Crystal & Symmetry & System & Method & Result \\
\hline
MnSiO3 & R-3 & - & vdW-DF2 & modulus of rigidity (Hill average) 44.23 GPa; Hill Young's modulus EH 121.7 GPa; largest local magnetic moment (spin contribution) 4.378 μB; Poisson's ratio (Voigt–Reuss–Hill average) 0.376 \\
Al4 Pt2 Ru1 & R3̄m, no. 166 & +2% uniaxial deformation along [0001], cell otherwise fixed & HSE06 & calculated bandgap energy 0.00 eV \\